Simulation summary

With r2SCAN+rVV10, we obtain for Pbcn Mo2C(010) on Fm-3m Li2Te(111) a shortest distance across of 2.04 Å and an interface dipole of 1.27 eV.

Calculations on the zinc manganese oxide Zn2MnO3 [Cmc21, no. 36] with r2SCAN yield a bulk modulus of 139 GPa.

With r2SCAN+rVV10 with HSE06 band edges, we obtain for the cubic ZrO2(110)/triclinic HfZrO4(001) [baddeleyite (001)] interface a valence offset (film less substrate) of 0.0393 eV and a conduction offset (film less substrate) of -0.334 eV.

Calculations on Pm-3m KTaO3(100) on Fd-3m C(100) with r2SCAN+rVV10 with HSE06 band edges yield a valence offset (film less substrate) of -1.52 eV and a conduction offset (film less substrate) of -3.40 eV.

Calculations on the cubic KCl(100)/cubic CaTe(100) interface, fit 2 with r2SCAN+rVV10 with HSE06 band edges yield a valence offset (film less substrate) of -3.18 eV and a conduction offset (film less substrate) of 1.39 eV.

With r2SCAN+rVV10, we obtain for a cubic RuAl(100)/cubic PtP2(100) stack (remark: this method failed a lab check: work of separation) a work of separation of 4.93 J/m².

With r2SCAN+rVV10, we obtain for a tetragonal TiSb2(101)/cubic CaO(100) stack a shortest distance across of 1.93 Å and an interface dipole of 2.51 eV.

With HSE06 with r2SCAN's spin-orbit shift, we obtain for 1L-BiOBr/1L-SiH a theoretical lower sheet's gap of 2.91 eV and a theoretical upper sheet's gap of 3.08 eV.